crystal; space group; case; experiment; theory; remark; result
α-FeSi2 (001); -; 15.3 Å film; -; r2SCAN; -; "mean distance to the nearest neighbour 2.356 Å; distance between the film's outermost nuclei 13.28 Å; shortest distance between two atoms 2.299 Å"
AlGa5N2As4; Cm, no. 8; point defect S_N (site 1 of 2), 1 in 6; -; r2SCAN+D4; -; substitution energy -0.9 eV
Y3Pt2Si3; Cmcm; Al substituting for Si (9-fold site), 1 in 18; -; rev-vdW-DF2; doubtful: it includes the strain energy of another functional's geometry; substitution energy 0.8 eV
Mn5Si3-type Zr5Si3; P6_3/mcm, no. 193; point defect Fe_Zr (8-fold site), 1 in 20; -; r2SCAN; -; "lattice constant a 7.955 Å; lattice constant c 5.537 Å; mean distance from the doped site to its 8 nearest neighbours 2.757 Å; change in volume per atom -1.649 %"
Sn3O4; Pbam; neutral Sn vacancy (6-fold site), 42-atom cell, Sn-rich; -; MS2; doubtful: it includes the strain energy of another functional's geometry; formation energy 3.7 eV
K2TlCl3; Immm; (001) surface, 13.3 Å film; -; HISS; -; ionization potential 6.0 eV
AgAl6; R-3m; (11-20) surface, 7.2 Å film; -; r2SCAN+D3(BJ)-ATM; -; density of states within about 0.2 eV of the Fermi level 0.361 states/eV per atom
Al3In2P3Sb2; R3m, no. 160; -; -; LDA; doubtful: it includes the strain energy of another functional's geometry; formation energy -0.2 eV per atom
AlZnBa2 (11-20); R3m, no. 160; 4.5 Å film; -; HSE06; doubtful; density of states within about 0.2 eV of the Fermi level 0.844 states/eV per atom
GeSb4Se4; P-3m1; In substituting for Ge, 1 in 4; -; LDA; doubtful: it includes the strain energy of another functional's geometry; substitution energy -0.5 eV
ordered SrSe0.8Te0.2; I4/m, no. 87; -; -; GW (G0W0 from r2SCAN); -; computed smallest direct gap 3.789 eV
ScAsTe (100); P4/nmm, no. 129; 9.7 Å film; -; HSE12s+SOC; doubtful: this k-mesh is coarse for a metal; work function 4.8 eV
Ti3SiO8; Pm, no. 6; neutral point defect Si_i, 24-atom cell; -; HSE06; -; "computed widest gap near the Fermi level 2.011 eV; computed gap between filled and empty levels 1.359 eV"
NiPtCo2 (100); I4/mmm, no. 139; 5.4 Å film; -; HSE06; doubtful: it includes the strain energy of another functional's geometry; surface energy 1.6 J/m²
CoIrTa4 (101); P4/mcc, no. 124; 7.8 Å film; -; r2SCAN; -; "mean distance to the nearest neighbour 2.511 Å; distance between the film's outermost nuclei 6.384 Å; shortest distance between two atoms 2.392 Å"
Cs2GeI4; I4/mmm; (100) surface, 8.7 Å film; -; r2SCAN; -; surface energy 0.2 J/m²
SnPd4Ba2Sb3; P-4m2, no. 115; neutral point defect V_Sb (5-fold site), 30-atom cell; -; r2SCAN; -; density of states within about 0.4 eV of the Fermi level 0.450 states/eV per atom
CsHSe (110); P2_1/m, no. 11; 10.8 Å film; -; N12-SX; -; computed smallest direct gap 3.541 eV
HfSrO3; R-3, no. 148; -; HfSrO3 (cubic perovskite, Pm-3m): band gap = 6.1 eV; evGW0@r2SCAN; -; "computed widest gap near the Fermi level 6.342 eV; computed gap between filled and empty levels 6.342 eV"
ZnRu2Ba3O9; P-3m1, no. 164; -; -; r2SCAN; -; density of states within about 0.4 eV of the Fermi level 0.615 states/eV per atom
Al2In5As6Sb; Cm, no. 8; neutral point defect In_Al (next to 4 As), 28-atom cell, from the pure elements; -; PBEsol; doubtful: it relaxed to a cell whose proportions differ from the given one's by over 8%; formation energy 0.4 eV
Ti2YS4I; P4/mmm, no. 123; -; -; r2SCAN; -; density of states within about 0.2 eV of the Fermi level 0.584 states/eV per atom
RuScK2O6; Fm-3m, no. 225; point defect Sr_K, 1 in 8; -; PBEsol; doubtful; substitution energy -4.0 eV
Y2OBr2; C2/m; sheet, 1 layer; -; r2SCAN; -; computed smallest direct gap 0.272 eV
Nb2Pd9Bi; P4/mmm; neutral Pd vacancy (site 1 of 4), 24-atom cell, from the pure elements; -; PET-MAD-S 1.6 (machine-learned potential); -; formation energy 0.9 eV
CuLaCaTe3 (010); P2_1/m, no. 11; 8.6 Å film; -; HSE06; -; computed band gap 2.0 eV
Ag2Au5Pd2 (001); C2/m, no. 12; 8.1 Å film; -; PBEsol; doubtful; density of states within about 0.2 eV of the Fermi level 0.260 states/eV per atom
Al2IrHf (010); Cmcm, no. 63; 14.3 Å film; -; rev-vdW-DF2; doubtful: it includes the strain energy of another functional's geometry; surface energy 2.1 J/m²
CaLiAs; -; slab model of the (001) surface, about 8 Å thick, with Cd for the outermost Ca; -; HISS; -; computed smallest direct gap 1.810 eV
Bi2ScBa3O9; P-3m1, no. 164; point defect Ge_Bi, 1 in 4; -; r2SCAN; -; density of states within about 0.4 eV of the Fermi level 0.073 states/eV per atom
Sc4SbTe3; Cmmm; neutral Sc interstitial, 32-atom cell, from the pure elements; -; PET-OMat-S (machine-learned potential); -; formation energy 2.6 eV
Sb6S4Te5; -; neutral Te-on-S antisite (site 1 of 4) in a sheet, 30-atom cell; -; HSE12; doubtful; electron affinity 4.0 eV